r2SCAN on HSE06 geometries gives Ta on Sn's site next to Zn on Sn's site in rutile SnO2 [P42/mnm] (charge 0, spin 1/2, about Cs symmetry, nucleus: Zn with 5 O at 2.01 to 2.27 Å, part of the defect, 2.27 Å from the atom with the most spin) (remark: the isotropic part lacks core polarization) an isotropic ⁶⁷Zn hyperfine coupling a of -5.92 MHz and an axial ⁶⁷Zn hyperfine coupling b (A∥ = a + 2b) of -0.17 MHz. PBEsol on HSE06 geometries gives the complex formed by Fe substituting for Ga and Li substituting for Ga in monoclinic gallia (charge 0, spin 5/2, on the Ga site with 4 O at a mean 1.84 Å and the Ga site with 6 O at a mean 2.00 Å, about C1 symmetry, nucleus: Ga with 6 O at 1.93 to 2.07 Å, 4.68 Å from the atom with the most spin) (remark: not a gapped ground state in this method; the isotropic part lacks core polarization) an isotropic ⁶⁹Ga hyperfine coupling a of -14.2 MHz and an axial ⁶⁹Ga hyperfine coupling b (A∥ = a + 2b) of -0.20 MHz. r2SCAN+rVV10//rev-vdW-DF2 predicts that AlClI3(ads) → AlI3(ads) + Cl(ads) on Al-terminated D023-ZrAl3(110) (remark: this method puts whole depositions too far uphill) has a reaction energy (each species adsorbed separately) of -1.10 eV. r2SCAN on HSE06 geometries predicts that Cd substituting for In in cubic indium sesquioxide (charge +1, spin 1, on the In site with 6 O at a mean 2.19 Å, about C2 symmetry, nucleus: O with 1 Cd at 2.15 Å and 3 In at 2.18 to 2.21 Å, 2.84 Å from the atom with the most spin, mean of 2 alike) (remark: a lower, rearranged state exists) has a quadrupole coupling eQVzz/h of ¹⁷O of -2.72 MHz and a net spin on the atom (in its Voronoi cell) of 0.139 electrons. optB88-vdW//rev-vdW-DF2 predicts that decomposition of adsorbed Mo(C6H6)2 to adsorbed Mo(C6H6) and adsorbed C6H6 on Mo(110) with 4.6 preadsorbed O atoms per nm² (1.75 nm² surface supercell) (remark: the same calculation in rev-vdW-DF2 missed its lab check on clean surfaces' barriers; the path may rise further; only an estimate, as no saddle converged) has an activation barrier from the adsorbed reactant of 0.76 eV. HSE06-D3//r2SCAN+rVV10 predicts that aniline adsorbed on GaN(0001), with H on three in four of the top Ga atoms (molecularly adsorbed at 0.95 per nm²) (remark: not checked against measurements; the slab has an unscreened polarization field; a bond of the surface opens) has an adsorption energy (negative if bound) of -2.05 eV. harmonic transition-state theory on rev-vdW-DF2 predicts that the reaction CH3CH(CH3)OH* → CH3CH(CH2)OH* + H* on Ru(0001) precovered with 1.9 (Cp) per nm² (1.59 nm² cell) (remark: this method missed its lab check on clean surfaces' barriers; any barrier to entering the layer is left out; may be too fast, as any rise to the separated fragments isn't counted) has a log10 of the reaction probability per collision from the gas (300 °C, if the layer doesn't block it) of -3.7. r2SCAN+rVV10 gives a loss peak (mostly the O-H stretch of OH bonded to Ru and Si) in the infrared difference spectrum (after less before, reacting groups only, field normal to the surface, 20 cm-1 line width) of the step O-Ru(EtCp)* + N2H4 → O-Ru(NHNH2)* + EtCpH (earlier: Ru(EtCp)(dmpd) binds at O-H and loses dmpd as Hdmpd; dmpd = 2,4-dimethylpentadienyl) on α-cristobalite SiO2(101) surface with 4.9 single silanol groups per nm² (1.6 nm² supercell) (remark: such values missed their lab check in r2SCAN+rVV10; the product may have lower forms) a harmonic wavenumber of 3789 cm-1.